Within r2SCAN+D4, CsKSe (F-43m) is found to have a calculated min. direct gap of 2.636 eV.

Within GW (G₀W₀@PBE), rhombohedral barium metatitanate (remark: doubtful: the step to a band edge, which was taken from another method's bands, may not hold here) is found to have a calculated min. direct gap of 4.262 eV. As measured, BaTiO3 (tetragonal, P4mm) has a smallest direct gap of 3.05 eV (single crystal, 298 K, from k^2 extrapolation, optical absorption edge).

Within HSEsol, rutile (titanium(IV) oxide) (uniaxially strained by -1% along [001]) is found to have a calculated min. direct gap of 3.296 eV. Experiment gives unstrained TiO2 (rutile, P42/mnm) a smallest direct gap of 3.2 eV.

beta-copper monobromide was studied in GW (G₀W₀@PBEsol), where its calculated min. direct gap equals 1.275 eV. Experiment gives CuBr (F-43m) a band gap of 3.0 eV.